Simulation summary

PBE bands corrected to HSE06 with PBE electron-phonon scattering, in energy-diffusion and device equations predicts that 20 um 2H-GaN with 4E15/cm3 doping has a VBR of 2220 V and a maximum electric field at breakdown of 1.89 MV/cm.